DFT results

Calculations on the 99Ru Mössbauer resonance in RuPt₂Al₃ (P4/mmm) with r2SCAN meta-GGA yield an isomer shift against Ru metal (Ru) of -0.48 mm/s, a quadrupole coupling (Ru) of 0.07 mm/s, a field gradient Vzz (Ru) of 0.95 ×10²¹ V/m² and a field gradient's asymmetry (Ru) of 0.00.
With r2SCAN meta-GGA, we obtain for VWRh₂ (P4/mmm) a resistivity times mean free path along worst axis of 6.58 ×10⁻¹⁶ Ω m².
With HSE06 hybrid DFT, we obtain for C₆H₄Cl₃N (P2₁) a computed least direct gap of 4.24 eV and a computed band gap with spin-orbit coupling of 4.11 eV.
Calculations on MgPtSn (F-43m) with r2SCAN meta-GGA yield a shear modulus of 36.4 GPa, a Young's modulus of 97.7 GPa, a Poisson ratio of 0.34, a density of 8.99 g/cm³, a hydrostatic bulk modulus of 103 GPa and a universal anisotropy index of 0.01.
With r2SCAN meta-GGA, we obtain for Nb₄InC₂N (P6̄m2) a mean Bader basin volume (Nb) of 12.7 Å³, a mean Bader basin volume (In) of 23.2 Å³, a mean Bader basin volume (C) of 11.1 Å³ and a mean Bader basin volume (N) of 11.9 Å³.
Calculations on NbFeGe (Pnma) with r2SCAN meta-GGA yield a states at the Fermi level per eV per atom of its element (Nb 4d) of 0.65, a states at the Fermi level per eV per atom of its element (Fe 3d) of 0.58, a states at the Fermi level per eV per atom of its element (Ge 4s) of 0.010 and a states at the Fermi level per eV per atom of its element (Ge 4p) of 0.095.
Calculations on HgCd₄O₅ (I4/m) with r2SCAN meta-GGA yield an interband ε2 (3 eV) of 4.2 and an interband ε2 (5 eV) of 4.8.
Calculations on KMn₅Cl₁₂ (P2₁/m) with HSE06 hybrid DFT yield a sizes of the largest moments within atomic spheres (Mn) of 4.52 μB.